DFT results

Crystal & Symmetry & Case & Theory & Remark & Result & experimental value \\
\hline
Ga2InAsSb2 & P3m1 & (11-20)-oriented surface, t_film = 8.6 Å & GGA-PBEsol & - & EA 4.00 eV & - \\
MnVSi2 & P2_1 & - & GGA-PBEsol & - & net magnetization 0.18 μ_B/atom & - \\
ordered Sn0.5Ge0.5O2 & I4_1md & (1 1 0)-oriented surface, t_film = 9.4 Å & PBE+D3 & - & ionisation energy 7.83 eV & - \\
bcc barium & - & - & PET-MAD-S 1.6 (machine-learned potential) & - & K_0 9 GPa & bulk modulus 10.3 GPa (300 K) \\
Hf6Te5SeS6 & - & nanosheet & GGA-PBEsol & - & EA 4.99 eV & - \\
Pt2Au & C2/c & - & LAK & doubtful: it includes the strain energy of another functional's geometry & E_f 0.12 eV atom⁻¹ & - \\
tetragonal scheelite bismuth vanadate & I4_1/a & (0 0 1)-oriented surface, t_film = 8.7 Å & LDA+U & - & γ_surf 0.77 J m-2 & - \\
PdNiGe2 & Pmn2_1 & (1 0 0)-oriented surface, t_film = 3.5 Å & PET-OMat-S (machine-learned potential) & - & γ_surf 0.92 J m-2 & - \\
B1 zirconium carbide & - & (0 0 1)-oriented surface, t_film = 14.0 Å & GGA-PBE & - & mean density of states in a window of roughly ±0.2 eV centred on E_F 0.132 states/eV per atom & - \\
MnZnS2 & - & (110)-oriented film, roughly 7 Å in thickness, a {100} face of the cubic parent, outermost manganese substituted with magnesium & r²SCAN & doubtful & E_vac − E_F 3.90 eV & - \\
Sc4In2AlN7 & R3m & neutral vacancy on the In sublattice (site 2 of 2), 42 atoms/cell & HSE & doubtful: the moment doesn't fit the electron count, so bands are partly filled on this k-mesh & theoretical widest band gap in the vicinity of the Fermi level 1.602 eV; theoretical E_LUMO − E_HOMO 0.000 eV; total spin moment m_s of the cell 1.5 μ_B; maximum local spin moment 0.398 μ_B & - \\
WReSe4 & P-1 & nanosheet, 1L & GGA-PBE & - & E_vac − E_F 4.74 eV & - \\
ordered W0.5Mo0.5Te0.75S0.25Se & Pm & - & PBE+D3(BJ) & - & E_f -0.49 eV atom⁻¹ & - \\
ZrSiC2 & R3m & - & PET-OMat-S (machine-learned potential) & - & C11 258.3 GPa; C12 95.66 GPa; C13 85.92 GPa; C33 335.5 GPa; C44 -28.37 GPa & - \\
hexagonal antiperovskite Ba3NSb & P63/mmc & (11-20) surface, 15.2 Å film & GGA-PBE & - & ionisation energy 2.27 eV & - \\
ordered Hf0.4Zr0.2Ti0.4N & Imm2 & - & r²SCAN & - & mean density of states in a window of roughly ±0.4 eV centred on E_F 0.364 states/eV per atom & - \\
Ta4Si3C & Pm-3m & - & GGA-PBE & doubtful: the cell and its end members may not have kept one structure & ΔH_mix relative to TaC (Fm-3m) and TaSi (Fm-3m) 302.4 meV/atom & - \\
PdCo5 & P-6m2 & - & GGA-PBE & - & mean density of states in a window of roughly ±0.4 eV centred on E_F 0.995 states/eV per atom; spin polarization near the Fermi level -63.58 %; maximum local spin moment 1.768 μ_B & - \\
β-gallium oxide & - & (1 0 0)-oriented surface, t_film = 12.1 Å & GGA-PBE & - & average nearest-neighbor distance 1.887 angstrom; distance between the top and bottom atomic planes of the slab 10.18 angstrom; shortest interatomic distance 1.850 angstrom & - \\
BiSbSe2Te & R3m & nanosheet, number of layers: 2 & HSE & doubtful & EA 4.76 eV & - \\
ordered Ta0.5Nb0.5N & P-3m1 & (10-10)-oriented surface, t_film = 10.0 Å & WC & doubtful: it includes the strain energy of another functional's geometry & γ_surf 2.45 J m-2 & - \\
W2MoVS8 & Pmm2 & Bi substituting for W (site 2 of 2), 1/4 substitution & DFT-LDA & doubtful: it includes the strain energy of another functional's geometry & substitution energy E_sub 5.71 eV & - \\
CdZnSnO4 & Imma & - & SevenNet-l3i5 (machine-learned potential) & - & mean atomic volume 13.3 Å3/atom & - \\
ordered Sn0.25Si0.5Ge0.25O2 & P1 & neutral vacancy on the O sublattice (site 6 of 8), pure-element reservoirs, 24-atom supercell & DFT-LDA & doubtful: it includes the strain energy of another functional's geometry & formation energy E_f 4.31 eV & - \\